Calculated properties

crystal  symmetry  functional  mass that the first step gives off as O2 [%]
Ca2Bi2SiO4(PO4)2  P1  r2SCAN+rVV10  1.9
orthorhombic AcPdO3 (actinium palladium oxide)  Pnma  r²SCAN  2.1
KNaRuO4  Pnna  r²SCAN  2.5
Ac2FeAlO6  R32  r2SCAN+U  3.8
triclinic AsCo8O28P7  P1  r2SCAN+U  1.3
monoclinic BiCaO5P  P21/c  r2SCAN+rVV10  2.1